According to HSE06 hybrid DFT, V2CrMn (Fm-3m) has an E_form of 0.43 eV/atom. At the SevenNet-0 (machine-learned potential) level, CoNi8 (No. 139) shows a K0 of 223 GPa. At the TASK level, Ag2HfTeO6 (No. 225) (remark: doubtful) shows a mh* (harmonic average over directions) of 2.302 m0. According to DFT (PBEsol), Ca2SbTaO6 (No. 148) (under 6 GPa) has a theoretical smallest valence-to-conduction band gap at the same k-point of 1.268 eV.